DFT results

Q: What does HSE06 on r2SCAN geometries give for a Ga atom (bonded to 5 O at 1.83 to 2.18 Å) in amorphous In-Ga-Zn oxide (In:Ga:Zn = 1:3:2) (defect-free, quenched sample 6) (remark: such values missed their lab check; a learned potential made the glass)?
A: The ⁷¹Ga NMR quadrupolar coupling parameter C_Q is -25.3 MHz.

Q: What does rev-vdW-DF2 give for SiCl adsorbed on Ni-terminated δ-Ni2Si(100) (axes b < a < c) precovered with 9.6 SiCl per nm² (1.05 nm² cell) (remark: the surface itself rearranges; the layer rearranges into a higher form than its reference, and a lower one may exist; an adsorbed state may be short-lived)?
A: The net Bader charge of the adsorbate is 0.41 e, the ΔΦ_ads is -0.19 eV and the highest adsorbate normal-mode frequency (harmonic approximation) is 535 cm⁻¹.

Task: estimate the r2SCAN+rVV10 result for wurtzite Al0.67Sc0.33N(0001) sandwiched between short-circuited Ru(0001) electrodes (8 cation planes thick, ordered alloy with zigzag chains of the rarer cation, hcp Ru strained to fit the film, abrupt single-domain model, with 2/3 N added for each outermost cation at its top interface, polarized away from the top interface) (remark: not checked against measurements).
Answer: change in the top electron barrier on going from the stoichiometric to the off-stoichiometric interface 0.97 eV

Task: estimate the DD-r2SCAN result for a vacancy–N defect pair (VGa–NO) in monoclinic Ga2O3 (on the Ga site with 4 O neighbours at a mean 1.84 Å and the O site with 3 Ga neighbours at a mean 1.87 Å, net spin 0 μB at charge +2 and 1 μB at charge +1) (remark: one charge is never the lowest (negative U); the same atoms are lower as another defect; it has rearranged away from the named sites; such values missed their lab check).
Answer: vertical emission energy for radiative capture of an electron by the defect in charge state +2 0.62 eV and vertical optical transition energy for electron ionization at q = +1 4.10 eV

Task: estimate the DFT (r2SCAN) result for interstitial Ar in HfZrO4 [P21] (an ordered alloy) (remark: this charge state isn't settled).
Answer: nearest-neighbor Ar-Hf distance (charge state +4) 2.46 angstrom, nearest-neighbor Ar-O distance (charge state -1) 2.43 angstrom, nearest-neighbor Ar-O distance (charge state -2) 2.41 angstrom and nearest-neighbor Ar-O distance (charge state -4) 2.41 angstrom

Q: What does harmonic transition-state theory on RPBE//rev-vdW-DF2 give for the dissociation of CoH(PF3)4* into CoH(PF3)3* and PF3* on the Co/Si-terminated CoSi(100) surface precovered with 15.4 Si atoms per nm² (1.56 nm² cell) (remark: the layer is metastable; a lower path, on which other bonds change too, may exist)?
A: The log10(k_rev/s⁻¹) at 300 °C, per site at unit coverages is -1.6 and the reactive sticking coefficient at 300 °C (log10) is -20.8.

Task: estimate the r2SCAN+rVV10 result for AlN in the layered hexagonal phase constrained to stay flat, with P replacing 2.08% of the anions (stress-free, Al48PN47 cell).
Answer: effective coordination of Al atoms 4.6, average first-shell bond length of Al 1.949 angstrom, effective coordination of N atoms 4.6, average first-shell bond length of N 1.947 angstrom, effective coordination of P atoms 4.9 and average first-shell bond length of P 2.199 angstrom

Task: estimate the r2SCAN+rVV10 result for the etch step (*Ge)SiH2(OH) + HCl(g) → *GeH + SiH2Cl(OH)(g) (HCl breaking the last Si-Ge back bond) on Ge(111) with a monolayer of H (one on each outermost Ge atom) (1.25 nm² cell).
Answer: ΔE_ZPE, adsorbed reactant to TS -0.06 eV, ΔE_ZPE of the transition state vs. separated reactants -0.01 eV, ΔZPE_ads (before reaction) 0.06 eV and change in zero-point energy from isolated reactants to isolated products 0.05 eV